At the GGA-PBEsol level, Ga2N7Sc3Y2 (space group I4mm) shows an E_f of -1.37 eV/atom. At the PBEsol+DMFT level, CGaRu (space group P2_1/m) shows a maximum dynamically screened moment of a d shell in the paramagnetic state of 0.123 μ_B, a largest instantaneous d-shell moment m_inst of 1.572 μ_B and a m*/m_band of 1.149.